Calculated properties

Task: estimate the DFT-PBEsol result for VRu2Cd [Fm-3m] (at 10 GPa).
Answer: V/N 13.9 Å³/atom

Task: estimate the DFT-r2SCAN result for yttrium indium aluminum nitride (YInAl₂N₄) [I-4, No. 82] (+4.5% (001) biaxial strain).
Answer: V/N 13.2 Å³/atom

Q: What does DFT-r2SCAN give for ordered Ga₀.₄Sc₀.₆N [R3m, No. 160]?
A: The crystallographic density D_x is 4.323 g/cm³, the average nearest-neighbour interatomic distance is 2.010 angstrom, the lattice parameter along the a axis is 3.340 angstrom, the lattice parameter c is 41.08 angstrom and the average nearest-neighbor distance at the 4-coordinate Sc site is 2.077 angstrom.

Task: estimate the r2SCAN+SOC result for TaW3Mo4 [Pmmm].
Answer: V/N 16.0 Å³/atom

Task: estimate the PET-OMAD-S (machine-learned potential) result for Sc2InAlN4 [P3m1] (at 12 GPa).
Answer: V/N 12.0 Å³/atom

Task: estimate the MACE-MPA-0 (machine-learned potential) result for scandium cobalt iron germanide (ScCoFeGe₂) [I-4m2, No. 119] (-0.75% (001) biaxial strain).
Answer: lowest Γ-point phonon frequency excluding acoustic modes (imaginary reported as negative) 105.5 1/cm

Q: What does DFT-PBEsol give for GaAl₂BAs₄ [Pm, No. 6] (remark: without LO-TO splitting)?
A: The highest phonon wavenumber at q = 0 (without LO–TO splitting) is 585 1/cm.

Task: estimate the DFT-r2SCAN result for ordered Sn₀.₂₅Ge₀.₇₅S₀.₅Se₀.₅ [R3m, No. 160] (-1% (0001) biaxial strain) (remark: doubtful: it relaxed to a cell whose proportions differ from the given one's by over 8%; without LO-TO splitting).
Answer: highest phonon wavenumber at q = 0 (without LO–TO splitting) 281 1/cm

Task: estimate the HSE12s result for L12 Pt3Sn [Pm-3m].
Answer: computed band-gap energy 0.00 eV

Q: What does DFT-r2SCAN give for Pd2AgSn [P4/mmm] (on the lattice of Au2AgSn)?
A: The average nearest-neighbour interatomic distance is 2.857 angstrom and the average nearest-neighbor distance at the 10-coordinate Pd site is 2.949 angstrom.

Task: estimate the DFT-PBEsol result for NaGeSb [R3m, No. 160].
Answer: lowest Γ-point phonon frequency excluding acoustic modes (imaginary reported as negative) 94.28 1/cm

In experiments on ZnS (phase not stated) at ambient pressure, the thermal conductivity is 27 W/(m K) (grade ZnS(m)) and the thermal conductivity is 0.27 W/(cm K) (300 K, pulse method).
Q: What does DFT-r2SCAN give for 8H-ZnS (under 12 GPa)?
A: The lowest Γ-point phonon frequency excluding acoustic modes (imaginary reported as negative) is 30.88 1/cm, the lattice thermal conductivity at 300 K, averaged over x, y and z is 24.34 W/m-K, the lattice thermal conductivity parallel to c (300 K) is 20.58 W/m-K and the isotopically pure lattice thermal conductivity κ_pure at 300 K, averaged over x, y and z is 27.90 W/m-K.

Task: estimate the DFT-PBEsol result for GaAl₆BN₈ [P-4m2, No. 115].
Answer: Debye temperature from elastic constants 907.0 K

Q: What does PET-OMat-S (machine-learned potential) give for Ga₂AlAsSb₂ [P3m1, No. 156] (under uniaxial strain of +0.75% in the [0001] direction)?
A: The lowest Γ-point phonon frequency excluding acoustic modes (imaginary reported as negative) is 42.97 1/cm.

Q: What does HISS give for Ca₂Co₃Au intermetallic [R-3m, No. 166] (-1% (10-10) biaxial strain) (remark: doubtful)?
A: The V/N is 19.3 Å³/atom.

Task: estimate the DFT-HSE06 result for scandium niobium oxide (ScNbO₄) [I4₁/amd, No. 141] (using the ScVO₄ cell parameters).
Answer: average nearest-neighbour interatomic distance 1.837 angstrom and average nearest-neighbor distance at the 4-coordinate Nb site 1.795 angstrom

Task: estimate the HISS result for tetragonal YC2 [I4/mmm] (-1% uniaxial strain along [110]).
Answer: lowest Γ-point phonon frequency excluding acoustic modes (imaginary reported as negative) 332.5 1/cm

Q: What does PET-MAD-S 1.6 (machine-learned potential) give for titanium tungsten niobium carbide (Ti₂WNbC₄) [P4mm, No. 99]?
A: The K_0 is 262 GPa.

Task: estimate the HSE06+D3 result for MgOBr [C2/m, No. 12].
Answer: average nearest-neighbor distance at the 4-coordinate Mg site 2.215 angstrom

Q: What does MACE-MPA-0 (machine-learned potential) give for calcium mercury oxide (CaHgO₂) [P6₃/mmc, No. 194]?
A: The K_0 is 65 GPa.

Task: estimate the DFT-r2SCAN result for SrHgSn intermetallic [P6₃mc, No. 186] (+2% axial strain along [0001] at fixed cross-section).
Answer: computed band-gap energy 0.00 eV

When Li2TiO3 (C2/c) is measured, the formation enthalpy is -2.885 eV/atom.
Q: What does optB88-vdW give for Li2TiO3 [Imm2]?
A: The enthalpy of formation is -3.06 eV atom⁻¹.

Q: What does DFT-r2SCAN give for K₂CdSiS₄ [I-42m, No. 121] (remark: without LO-TO splitting)?
A: The highest phonon wavenumber at q = 0 (without LO–TO splitting) is 495 1/cm.

Q: What does PET-OMat-S+D3(BJ) (machine-learned potential) give for BaIn₂TeSe₃ [C2, No. 5] (-1% (100) biaxial strain)?
A: The V/N is 31.9 Å³/atom.